DFT results

SrMgF4 (Cmc21) by PBE0@PBE → theoretical minimum direct band gap 9.686 eV
3R-NbS$_{2}$, 2D sheet, layer count 1 by rVV10 → cleavage energy E$_{cl}$ 0.5 J m⁻²
Bi1 Sb1 Se1 Te2 (R3m), 2D sheet, layer count 1 by PET-OMat-S+D3(BJ) (machine-learned potential) → cleavage energy E$_{cl}$ 0.4 J m⁻²
Al3 B5 N8 (Cm), neutral N monovacancy (site 7 of 8), relative to the pure elements, supercell of 32 atoms by PBEsol → formation energy E$_{f}$ 6.3 eV